- BeCdGe<sub>2</sub>As<sub>4</sub> (I-4, No. 82): HSE06 formation enthalpy -0.15 eV atom⁻¹
- Os<sub>2</sub>HfSi (Fm-3m, No. 225): r²SCAN formation enthalpy -0.52 eV atom⁻¹